Calculated properties

When a surface Ir atom (bonded to 9 Ir, and to C of the adsorbate; 1.1 Å below the adsorbate-free surface's top heavy atom) beside reacted CH2 (split into CH (on Ir and O) and H (on Ir)) on Ir(111) surface with a 1/4 ML (2×2) oxygen overlayer in fcc hollow sites (coverage 0.98 × 10¹⁴ cm⁻²) is calculated with r2SCAN ΔSCF on r2SCAN+rVV10 geometries (remark: other products may be lower), the core-level Ir 4f7/2 binding energy (from the Fermi level, calibrated to one measured line) is 60.77 eV, the core-level Ir 4f7/2 binding-energy shift (relative to the substrate's own line) is -0.04 eV, the initial-state part of the Ir 4f7/2 shift (relative to the substrate's own line) is -0.28 eV and the final-state (screening) part of the Ir 4f7/2 shift (relative to the substrate's own line) is 0.24 eV.